Simulation summary

the aqueous cleavage of the Si-O bond of Si(OH)2F-OSiH3 (a cluster model of SiO2) by H2O2 (keeping its O-O bond), 3 further explicit waters, etchant at 1 mol/L, associative path / DLPNO-CCSD(T)/CBS//B3LYP-D4 plus ωB97M-V/SMD solvation (remark: this method missed its lab check) / effective activation Gibbs energy at 25 °C (maximum rise above the lowest preceding minimum, reactants included) 90.2 kJ mol⁻¹ / log10 of the pseudo-first-order Eyring rate constant per bond in s⁻¹ at 25 °C and 1 mol/L etchant -3.0
interface between SiO$_{2}$ and Si(001) in model 3, Si dangling bond (backed by three Si, a centre of the Pb family) near the interface, depth in Si = 0.9 Å, relative to interface 1 / HSE (remark: one site in one model; one charge is only metastable; this method failed its lab check) / ε(+1/0) − E$_{VBM}$, Si -0.01 eV
amorphous Al$_{2}$O$_{3}$ surface bearing 7.2 OH groups per nm², reaction O-H* + SiH3(nBu) → O-SiH2(nBu)* + H2 (SiH3(nBu) = butylsilane), cell footprint 1.11 nm², gas pressure set to 10 Pa / transition-state theory on ωB97M-V//r2SCAN+rVV10 (remark: r2SCAN+rVV10 missed its lab check on sticking probabilities; a higher saddle may lie on the way; one patch of a glass that a learned potential made; the slab has a lower form) / log10(k_−1/s⁻¹) for the reverse step at 250 °C -4.3 / log10 of the probability of reaction per gas-surface collision at 250 °C -8.8
non-crystalline InGaZnO$_{4}$ formed by cooling at 270 kelvin per picosecond, O atom (neighbours In at 2.03 Å (which has 5 O), In at 2.15 Å (5 O), In at 2.28 Å (6 O)), sample 8, generated by quenching, no defect introduced / LAK ΔSCF on r2SCAN geometries (remark: not checked against measurements; a learned potential made the glass) / O 1s chemical shift in binding energy, referenced to the average of all O sites in the defect-free film -0.19 eV
(2×2)-O_hcp/Ru(0001) at θ_O = 0.25, Cl atom (in Cl2Si; bonded to Si, and to Ru of the surface) of reacted SiHCl3 (split into Cl2Si (on O and Ru), H (on Ru) and Cl (on Ru)), 0.99 nm⁻² coverage / PBEsol ΔSCF on r2SCAN+rVV10 geometries (remark: its lab check passed, but had no case like this; other products may be lower) / Cl 2p3/2 binding energy (referenced to the Fermi level, calibrated to one measured line) 198.87 eV
gas-phase dissociation GaMe2(NEt2)⁺ → GaMe(NEt2)⁺ + CH3 / ωB97M-V//ωB97X-D3(BJ) (remark: not checked against measurements) / dissociation energy D_0 1.67 eV
2×1-reconstructed Si(100) with both atoms of each dimer terminated by one H apiece, reaction BuPO3H2 → O2P(OH)Bu* + H* (by O-H scission, opening one of the surface's Si-Si bonds; BuPO3H2 = butylphosphonic acid), cell footprint 1.18 nm², gas pressure set to 10 Pa / transition-state theory on rev-vdW-DF2//r2SCAN+rVV10 (remark: this method missed its lab check on sticking probabilities; a lower path may exist; with estimated vibrations) / log10 of the rate constant from the adsorbed state in s⁻¹ at 250 °C 2.0
amorphous TiN with one added Au atom, optimized from starting points in the largest free-volume pockets, avg. over sites / r²SCAN (remark: not checked against measurements; a learned potential made the glass; the glass settled further at some sites) / insertion energy relative to bulk Au 1.35 eV
the gas-phase dissociative ionization e⁻ + WF5(NHtBu) → WF4(NHtBu) + F⁺ + 2 e⁻ / r2SCAN-D4//ωB97X-D3(BJ) (remark: not checked against measurements) / thermodynamic threshold (T = 0 K) 22.24 eV
loss of one I atom from adsorbed TiI$_{2}$ to the N/Ti-terminated TiN(100) surface, leaving TiI* and I* / rev-vdW-DF2 (remark: this method missed its lab check; the saddle has no imaginary mode on a rigid slab) / activation energy (E$_{a}$) relative to the adsorbed reactant state 1.30 eV
gas-phase insertion Pt(CH3)3Cp + SiH2 → Pt(SiH2CH3)(CH3)2Cp / transition-state theory with Eckart tunneling on PBE0-D3(BJ)//ωB97X-D3(BJ) (remark: the same calculation in ωB97M-V missed its lab check on rates; may be far slower at low pressure) / log10 k$_{HPL}$ at 100 °C (k in cm³/molecule/s) -13.5 / log10 k$_{HPL}$ at 200 °C (k in cm³/molecule/s) -13.8 / log10 k$_{HPL}$ at 300 °C (k in cm³/molecule/s) -14.0 / log10 k$_{HPL}$ at 400 °C (k in cm³/molecule/s) -14.1
amorphous In-Ga-Zn oxide (In:Ga:Zn = 1:1:2), Ga atom (bonded to 4 O; 3.26 Å from the defect) at interstitial H (charge -1; as H on metal; nearest metals Zn at 1.8 Å, In at 1.9 Å, Zn at 2.9 Å, Ga at 3.0 Å and Zn at 3.2 Å) / r²SCAN (remark: not checked against measurements; a learned potential made the glass; usually not the lowest form at this charge; without the cell's charged background, about 0.2 eV higher per unit of positive charge; with the core hole its sign may differ) / initial-state chemical shift of the Ga 1s binding energy from its mean in the defect-free film -0.30 eV / initial-state gallium 1s core-electron binding energy minus that of the same atom without the defect -0.04 eV
gaseous GaCl2(SMe), name: dichloro(methanethiolato)gallium / binary-encounter-Bethe (BEB) theory on Hartree-Fock orbitals with an ωB97M-V threshold (remark: not checked against measurements) / electron-impact total ionization cross section (TICS) at 10 eV 0.0320 Å² / electron-impact total ionization cross section (TICS) at 12 eV 0.424 Å² / electron-impact total ionization cross section (TICS) at 15 eV 2.03 Å² / electron-impact total ionization cross section (TICS) at 20 eV 5.57 Å² / electron-impact total ionization cross section (TICS) at 30 eV 10.3 Å² / electron-impact total ionization cross section (TICS) at 50 eV 14.1 Å²
AlBr$_{3}$ (P2$_{1}$/c) / RPBE//rev-vdW-DF2 (remark: not checked against measurements) / enthalpy of formation (from solid Al and Br₂ gas) -1.11 eV atom⁻¹
one Cr atom on free-standing monolayer GaS with one S vacancy in the upper face, at the transition state for passing through / r2SCAN+rVV10 / z − z$_{mid}$, with z$_{mid}$ the mid-plane of the sheet -2.57 Å / Bader partial charge of chromium 0.92 e / atomic moment of chromium by Hirshfeld analysis 3.57 Bohr magnetons / total magnetisation 4 Bohr magnetons / d$_{min}$(Cr–S) 2.23 Å / d$_{min}$(Cr–Ga) 2.54 Å
the third transition state in the aqueous cleavage of the Si-N bond of Si(NH2)3-NHSiF3 (a cluster model of silicon nitride) by water, 3 further explicit waters, in pure water, associative path; at this point: Si-N breaks / ωB97M-V/SMD//B3LYP-D4 / Si-N Wiberg bond order (bond to the leaving group) 0.11 / intrinsic atomic orbital partial charge on the central silicon atom 1.80 e / charge of the departing N atom in the intrinsic atomic orbital basis -1.26 e
WSi2 (I4/mmm), Pt on W's site / r²SCAN / partial charge on platinum from Bader analysis -1.15 e / local magnetic moment on Pt 0.0 Bohr magnetons / relaxation volume 2.7 Å3 / d$_{min}$(Pt-Si) 2.65 Å / d$_{min}$(Pt-W) 3.22 Å
4H-SiC (P63mc), C on Si's site next to interstitial H, 4H polytype, charge -1, on the Si site with 4 C at 1.88 to 1.89 Å / r²SCAN (remark: such values missed their lab check; the frozen core may make Si's shifts 10 to 20% too large) / initial-state Si 2p core-level binding energy shift relative to pristine bulk for an atom 3.0 Å from the defect center (3rd highest value among 3 inequivalent site types at that distance) -0.94 eV / initial-state Si 2p core-level binding-energy shift relative to the perfect crystal, averaged over 2 atoms 3.0 Å from the defect center (2nd highest value among 3 site types at that distance) -0.87 eV / Si 2p E$_{B}$(defective) − E$_{B}$(pristine), initial state only, 3-atom average for the highest-valued of 3 kinds of site at 3.0 Å from the defect centre -0.26 eV / Si 2p binding energy shift from the defect-free crystal in the initial-state approximation, for one atom 3.2 Å from the defect centre (lower value of 2 site types at this distance) -0.56 eV / initial-state Si 2p core-level binding energy shift relative to the pristine crystal, averaged over 2 atoms at 3.2 Å from the defect center (higher value of 2 inequivalent site types at that distance) -0.49 eV
CuCl$_{2}$ (bulk) (C2/m), etch reaction CuCl2(s) + PMe3(g) → CuCl2(PMe3)(g) / r2SCAN+rVV10 / energy of the overall reaction per atom removed 0.05 eV
clean Mo(110), reaction SiMe3(NEt2) → C7H18NSi* + H* (by C-H scission; SiMe3(NEt2) = (diethylamino)trimethylsilane), lateral cell area: 1.12 nm² / optB88-vdW//r2SCAN+rVV10 (remark: not checked against measurements) / energy change of reaction from isolated reactants to adsorbed products -1.53 eV
wurtzite BeO with Mg on 16.7% of the cation sites, stress-free, one quasi-random Be40Mg8O48 cell / r2SCAN+rVV10 / cell volume normalised by the number of cation sites 15.06 Å3 / lattice parameter ratio c/a 1.599 / average internal structural parameter u 0.3818
ZnO, defect pair of magnesium on the zinc site and a zinc monovacancy, charge +1, spin 3/2, about Cs symmetry, nucleus: O with 2 Zn at 1.91 Å and 1 Mg at 1.92 Å, 3.44 Å from the atom with the most spin / HSE / ¹⁷O A$_{iso}$ -6.85 MHz / axial component of the ¹⁷O hyperfine tensor, (A∥ − A$_{iso}$)/2 -6.22 MHz / oxygen-17 quadrupole coupling constant (QCC) 2.28 MHz / asymmetry parameter η 0.55 / atomic spin population (Voronoi partitioning) 0.127 electrons / s contribution to the site's PAW-sphere spin magnetisation 0.004 electrons
180° (110) wall between ferroelectric domains of Pca21 orthorhombic Zr$_{0.75}$Hf$_{0.25}$O$_{2}$, a twin that exchanges a and b, by the operation (b,-a,-c), cations ordered with one Hf in each 12-atom cell / r2SCAN+rVV10 (remark: not checked against measurements) / polarisation jump ΔP across the wall, oxygen not leaving its cation tetrahedron 107.8 μC/cm² / excess length normal to the domain wall 7 pm
clean Co(0001), reaction Ru(tmm)(CO)3 → Ru(tmm)(CO)2* + CO* (Ru(tmm)(CO)3 = tricarbonyl(trimethylenemethane)ruthenium) at a full inhibitor layer of acetic acid (bound by AcOH → C2H3O2* + ½ H2; 6.8 per nm²), less one molecule per cell,, cell footprint 1.47 nm², gas pressure set to 10 Pa / transition-state theory on optB88-vdW//r2SCAN+rVV10 (remark: not checked against measurements; a spectator ligand has slipped on or left its metal; from a constrained structure, not a true saddle; other bonds change too; the inhibitors move aside, over an unknown barrier; the product can fall back, so it assumes a further step that takes 1 s; the top may be a constrained point on the way into the layer; with estimated vibrations) / log10(net TOF / s⁻¹) at 150 °C, without competing reactions -24.0 / log10(net TOF / s⁻¹) at 250 °C, without competing reactions -22.4 / log10(net TOF / s⁻¹) at 350 °C, without competing reactions -21.3
monoclinic ZrO$_{2}$, fluorine on the oxygen site, charge 0, spin 1/2, on the O site with 3 Zr at a mean 2.09 Å, about C1 symmetry, nucleus: Zr with 6 O at 2.09 to 2.29 Å and 1 F at 2.22 Å, with the most spin / DD-PBE0 on HSE06 geometries / atomic spin population (Voronoi partitioning) 0.323 electrons
Mo(NH)Cl* + H* → Mo(NH)* + HCl* on the Mo/N-terminated β-Mo$_{2}$N(001) surface / r2SCAN+rVV10//rev-vdW-DF2 (remark: this method puts whole depositions too far uphill; the program warned about an electronic state) / ΔE$_{r}$ (each adsorbed species calculated separately) 3.05 eV
Cu (Fm-3m), Zr on Cu's site at the coherent twin boundary on (111) / r²SCAN (remark: this method missed its lab check) / change in fault energy per 1% of sites, estimated for a dilute random solid solution -0.2 mJ/m²
HfF$_{4}$ adsorption complex on clean W(110), associative (non-dissociative) adsorption at 0.88 nm⁻² / rev-vdW-DF2 (remark: the same calculation in r2SCAN+rVV10 missed its lab check) / binding energy to the surface (negative if bound) -1.68 eV
the gas-phase dissociative ionization e⁻ + SiFBr3 → SiFBr2 + Br⁺ + 2 e⁻ / ωB97M-V//ωB97X-D3(BJ) (remark: not checked against measurements) / thermodynamic threshold (T = 0 K) 15.63 eV
α-cristobalite SiO$_{2}$(101) surface with 4.9 single silanols/nm², etch step (*O)3Ti(OH) + HF(g) → (*O)3TiF + H2O(g) (HF replacing OH; Ti in place of the reacting Si atom), periodic slab with a lateral area of 1.63 nm² / rev-vdW-DF2//r2SCAN+rVV10 (remark: r2SCAN+rVV10 missed its lab check on barriers; a higher saddle may lie on the way; the saddle covers only a later part of the step) / E$_{a}$ from the start of the path 0.11 eV / saddle-point energy relative to the separated-reactant asymptote -0.86 eV / overall E$_{a}$ (max. rise from any state to a later one, incl. desorption) 0.67 eV
gas-phase abstraction Ru(EtCp)2 + H → Ru(cyclo[C(CH2CH2)CHCHCHCH])(EtCp) + H2 / PW6B95-D3(BJ)//ωB97X-D3(BJ) (remark: the same calculation in ωB97M-V missed its lab check on transition metals' reaction enthalpies) / molar reaction enthalpy Δ$_{r}$H at T = 298 K -13.6 kJ mol⁻¹
Y/Ce co-doped ZrO$_{2}$ (12.5/6.25 cat.%, antipolar o-phase, Pbca) with 3.12% of its O sites vacant for charge balance, zero stress, one Zr$_{26}$Y$_{4}$Ce$_{2}$O$_{62}$ special quasirandom structure (SQS) / GGA-PBEsol (remark: not checked against measurements; the polar phase is strongly distorted; the antipolar phase is strongly distorted) / energy difference from the polar Pca2_1 phase, E − E(Pca2_1) 1.5 meV per formula unit